[DFT-PBEsol] GaAl3N3P (Pm), Cd substituting for Ga, 1 in 4 (remark: doubtful): net spin magnetisation per cell = 0.246 μ_B, largest single-site spin moment (m_max) = 0.034 μ_B
[LDA+U] FeVO4 (I-4m2), neutral V-on-Fe antisite, 24-atom cell: net spin magnetisation per cell = 5.001 μ_B, largest single-site spin moment (m_max) = 4.105 μ_B